Computed values

r²SCAN run on Ra2Fe2OSe2F2 (space group I4/mmm) finished: mh (∥ ab) = 4.7 m₀
r2SCAN+rVV10 run on ZnBaCl4 (space group Pnna) finished: mh* along c = 2.0 m₀, b-axis hole mass mh,b = 3.2 m₀, hole effective mass along a = 5.8 m₀
r2SCAN+rVV10 run on C10H10F3NO7 (space group P-1) finished: hole effective mass at 18 degrees from the crystallographic a direction = 9.1 m₀, hole effective mass at 13° from [110] = 17 m₀
r2SCAN+rVV10 run on Bi2Se2Cl7 (space group P4/n) finished: mh (∥ ab) = 5.7 m₀, mh* along c = 30 m₀
r2SCAN+rVV10 run on C15H18O3S (space group P21) finished: hole effective mass at 2 degrees from the crystallographic a direction = 2.6 m₀, b-axis hole mass mh,b = 5.3 m₀, hole effective mass at 2° from the normal to the ab plane = 20 m₀
r2SCAN+rVV10 run on C4H12Cl4S2Sn (space group P21/c) finished: hole effective mass at 12 degrees from the crystallographic a direction = 1.7 m₀, b-axis hole mass mh,b = 1.8 m₀, hole effective mass at 12° from the normal to the ab plane = 4.5 m₀
r²SCAN run on TeSO4 (space group Ima2) finished: mh* along c = 2.5 m₀, hole effective mass along a = 4.9 m₀, b-axis hole mass mh,b = 7.1 m₀
r²SCAN run on SrHf7O15 (space group P-1) finished: mh* along c = 1.0 m₀, hole effective mass at 5° from [110] = 5.7 m₀, hole effective mass at 5° from [1−10] = 10 m₀
r²SCAN run on VRb2CsO4 (space group Pmn21) finished: hole effective mass along a = 5.8 m₀, b-axis hole mass mh,b = 13 m₀, mh* along c = 27 m₀
r2SCAN+rVV10 run on LiTl2AgSe4 (space group I-4) finished: mh (∥ ab) = 0.81 m₀, mh* along c = 0.90 m₀
r²SCAN run on Ce2SrBaO6 (space group P21/m) finished: [101] hole mass = 1.6 m₀, b-axis hole mass mh,b = 3.7 m₀, [10−1] hole mass = 3.7 m₀
r²SCAN run on SnSi2S6 (space group C2/c) finished: hole effective mass perpendicular to the bc plane = 0.77 m₀, b-axis hole mass mh,b = 1.1 m₀, mh* along c = 7.4 m₀